Simulation summary

reaction Ir(MeCp)(cod)* + O* → Ir(cyclo[C(CH2)CHCHCHCH])(cod)* + OH* on Ir(211) precovered with 7.7 O per nm², 1.82 nm² cell, cod: 1,5-cyclooctadiene by RPBE//rev-vdW-DF2 (remark: an adsorbed state may be short-lived) → activation barrier with respect to the separately adsorbed reactants 1.12 eV